Q: What does r²SCAN+U+rVV10 give for NaY6CoI12 [R-3]?
A: The maximum magnetic moment on an individual atom is 1.37 μB and the spontaneous magnetization is 0.00 T.

Q: What does DD-r²SCANH with spin-orbit coupling give for AgIn2S3Cl [R-3m]?
A: The calculated VBM–CBM gap is 2.41 eV.